Simulation summary

crystal  case  functional  remark  result
bare RuAl(110) surface  ordered monolayer of the thiol C11H24OS (R-SH → RS* + ½ H2, R = 11-hydroxyundecyl), surface density 5.32 molecules per nm², 2 in each cell  rev-vdW-DF2  this kind of calculation missed its lab check; r2SCAN+rVV10's magnetism here may be an artefact; such changes were mostly too negative  Φ_coated − Φ_uncoated -0.14 eV
bare α-Al2O3(1-102)  ordered monolayer of the phosphonic acid C12H27O3P (R-PO(OH)2 → RPO3H* + H*, R = dodecyl, H* on a surface anion), 2.74 molecules per nm², 2 per cell  BEEF-vdW on rev-vdW-DF2 geometries  this kind of calculation missed its lab check; such changes were mostly too negative; protons moved, so the layer isn't quite the equation's product  work function change upon coating (vacuum level shift, no band bending) -0.13 eV
H-passivated Ge(111) surface with one H per top-layer Ge  ordered monolayer of the alkyne C8H6 (Ge-H* + R-C≡CH → Ge-CH=CHR*, R = phenyl), surface density 4.81 molecules per nm², 2 in each cell  rev-vdW-DF2  this kind of calculation missed its lab check; such changes were mostly too negative  work function change upon coating (vacuum level shift, no band bending) -1.00 eV
Si(111), with one OH on each top Si atom  ordered monolayer of the silanetriol C18H40O3Si (O-H* + R-Si(OH)3 → O-Si(OH)2R* + H2O, R = octadecyl), surface density 3.13 molecules per nm², 2 in each cell  r2SCAN+rVV10 on rev-vdW-DF2 geometries  this kind of calculation missed its lab check; such changes were mostly too negative; the silanes aren't cross-linked  work function change upon coating (vacuum level shift, no band bending) 0.04 eV
bare Ta(110)  ordered monolayer of the alkyne C6H10 (R-C≡CH → RCC* + ½ H2, R = butyl), 3.72 molecules per nm², 2 per cell  optB88-vdW on rev-vdW-DF2 geometries  this kind of calculation missed its lab check; such changes were mostly too negative; noisy by about 0.05 eV  Φ_coated − Φ_uncoated -0.87 eV
bare ZnO(10-10) in the wurtzite structure  ordered monolayer of the thiol C11H24OS (R-SH → RS* + H*, R = 11-hydroxyundecyl, H* on a surface anion), surface density 2.98 molecules per nm², 1 in each cell  optB88-vdW on rev-vdW-DF2 geometries  this kind of calculation missed its lab check; such changes were mostly too negative  work function change upon coating (vacuum level shift, no band bending) -1.73 eV
hydroxylated rutile SnO2(110), with 4.7 terminal OH and 4.7 bridging OH per nm²  ordered monolayer of the silanetriol C8H20O3Si (O-H* + R-Si(OH)3 → O-Si(OH)2R* + H2O, R = octyl), 4.66 molecules per nm², 2 per cell  BEEF-vdW on rev-vdW-DF2 geometries  this kind of calculation missed its lab check; sensitive to the slab's thickness; such changes were mostly too negative; the silanes aren't cross-linked  work function change upon coating (vacuum level shift, no band bending) -0.04 eV
clean W(110)  ordered monolayer of the phosphonic acid C11H26NO3P (R-PO(OH)2 → RPO3H* + ½ H2, R = 11-aminoundecyl), surface density 3.54 molecules per nm², 1 in each cell  rev-vdW-DF2  this kind of calculation missed its lab check; such changes were mostly too negative  Φ_coated − Φ_uncoated -2.66 eV